Simulation summary

Task: estimate the GLLB-SC result for GaAlP2 (space group R3m) (+3% uniaxial strain along [1-100], other dimensions held).
Answer: m_h* (harmonic average over directions) 0.298 mₑ